Formula, Symmetry, Case, Functional, Result
ordered Hf0.25Zr0.75Se2, "P-3m1, No. 164", "biaxial ε∥ = +1.5%, (0001) plane", PBE+D3(BJ), lattice constant a 7.581 Å; c-axis lattice parameter 6.009 Å; D_calc 6.019 g/cm³; average nearest-neighbor distance ⟨dNN⟩ 2.685 Å; shortest center-to-vertex distance in the Hf coordination polyhedron 2.678 Å; longest center-to-vertex distance in the Hf coordination polyhedron 2.678 Å
Ge2PBr, -, two-dimensional crystal, GGA-PBEsol, ionization energy 5.53 eV